| crystal | symmetry | case | method | remark | result |
|---|---|---|---|---|---|
| In1 Li1 | Pm-3m, #221 | on the lattice of LiPb | DFT-PBE | - | average DOS within approximately ±0.2 eV of the Fermi level 0.371 states/eV per atom; average electron speed at the Fermi level 11.57 10⁵ m/s; polycrystalline shear modulus in the Voigt-Reuss-Hill approximation 10.31 GPa; aggregate Young's modulus Y (VRH) 25.54 GPa; elastic stiffness coefficient c11 20.10 GPa; elastic stiffness coefficient c12 14.37 GPa |
| ordered Au₃Sn₀.₅Ge₀.₅ | Pmm2, #25 | - | DFT-r2SCAN | - | average DOS within approximately ±0.2 eV of the Fermi level 0.256 states/eV per atom |
| Mo1 Re1 Se4 | P-6m2, #187 | - | DFT (LDA) | - | average DOS within approximately ±0.2 eV of the Fermi level 0.621 states/eV per atom |
| Co1 Ge1 Ni1 Si1 | Pmc2₁, #26 | - | DFT (LDA) | - | average DOS within approximately ±0.2 eV of the Fermi level 0.351 states/eV per atom |
| Li3In | Fm-3m | +3% uniaxial strain along [110], other dimensions held | revPBE | - | average DOS within approximately ±0.2 eV of the Fermi level 0.408 states/eV per atom; average electron speed at the Fermi level 8.369 10⁵ m/s |
| bismuth cobaltate | P4mm, #99 | at 5 GPa | DFT-PBEsol | doubtful | average DOS within approximately ±0.2 eV of the Fermi level 0.504 states/eV per atom |
| Hf1 Mn1 Si2 | Pmn2₁, #31 | - | DFT (LDA) | - | average DOS within approximately ±0.2 eV of the Fermi level 0.453 states/eV per atom; DOS spin polarization near EF 43.15 %; largest atomic spin magnetic moment 0.990 μ_B |
| TiMoN2 | P-3m1 | at 15 GPa | DFT-PBE | - | average DOS within approximately ±0.2 eV of the Fermi level 0.247 states/eV per atom |
| As1 Mn2 P1 Se6 | - | nanosheet, on the lattice of Mn2AsPS6 | DFT-PBEsol | doubtful: a control may not isolate what it is meant to, or may not be quite as described | average DOS within approximately ±0.2 eV of the Fermi level 0.563 states/eV per atom; DOS spin polarization near EF -73.66 %; largest atomic spin magnetic moment 2.182 μ_B |
| TiVS4 | P-3m1 | -2.4% biaxial strain in the (0001) plane | PBE+D3(BJ) | - | average DOS within approximately ±0.2 eV of the Fermi level 0.471 states/eV per atom; DOS spin polarization near EF 5.07 %; largest atomic spin magnetic moment 0.407 μ_B; mean in-plane stress σ∥ (positive = tensile) -4.126 GPa |
| delta-niobium(III) nitride | - | - | AM05 | - | average DOS within approximately ±0.2 eV of the Fermi level 0.469 states/eV per atom |
| hcp elemental cadmium | - | - | revTPSS | - | average DOS within approximately ±0.2 eV of the Fermi level 0.241 states/eV per atom; average electron speed at the Fermi level 13.37 10⁵ m/s |
| In4C3 | R-3m | - | DFT-PBE | - | average DOS within approximately ±0.2 eV of the Fermi level 0.041 states/eV per atom |
| ordered GaAs₀.₅Sb₀.₅ | R3m, #160 | - | DFT-r2SCAN | - | average DOS within approximately ±0.2 eV of the Fermi level 0.014 states/eV per atom |
| Ag3 Li3 Sn2 | R3m, #160 | +1% uniaxial strain along [1-100] | PBE+D3 | - | average DOS within approximately ±0.2 eV of the Fermi level 0.252 states/eV per atom |
| AgCu5Sn2 | Pmm2 | -1.6% biaxial strain in the (001) plane | DFT-r2SCAN | - | average DOS within approximately ±0.2 eV of the Fermi level 0.258 states/eV per atom; mean in-plane stress σ∥ (positive = tensile) -1.945 GPa |
| PdAuGe2 | Pmn21 | - | DFT-PBEsol | - | average DOS within approximately ±0.2 eV of the Fermi level 0.387 states/eV per atom |
| N2 Sc1 Y1 | R-3m, #166 | on the lattice of ScInN2 | DFT (LDA) | - | average DOS within approximately ±0.2 eV of the Fermi level 0.037 states/eV per atom |
| Ti2MoIrSi4 | Pm | -4.5% biaxial strain in the (001) plane, other dimensions held | DFT-PBE | doubtful: the average over energy may be far from the value at the Fermi level itself, and can even change the other way | average DOS within approximately ±0.2 eV of the Fermi level 0.456 states/eV per atom |
| As1 In2 N1 | P3m1, #156 | on the lattice of In2NP | revPBE | - | average DOS within approximately ±0.2 eV of the Fermi level 0.160 states/eV per atom; average electron speed at the Fermi level 3.916 10⁵ m/s |
| tantalum disilicide | P6/mmm, #191 | - | DFT-PBEsol | doubtful | average DOS within approximately ±0.2 eV of the Fermi level 0.396 states/eV per atom; average electron speed at the Fermi level 9.070 10⁵ m/s |
| AuCu3-type ThSn₃ | - | -2% biaxial strain in the (001) plane | DFT-r2SCAN | - | average DOS within approximately ±0.2 eV of the Fermi level 0.652 states/eV per atom; average electron speed at the Fermi level 6.248 10⁵ m/s; mean in-plane stress σ∥ (positive = tensile) -1.240 GPa |
| CdI2-type platinum(IV) selenide | - | - | optB88-vdW | - | average DOS within approximately ±0.2 eV of the Fermi level 0.221 states/eV per atom |
| Mo3 Nb1 | Cmmm, #65 | - | DFT (LDA) | - | average DOS within approximately ±0.2 eV of the Fermi level 0.517 states/eV per atom; average electron speed at the Fermi level 7.085 10⁵ m/s |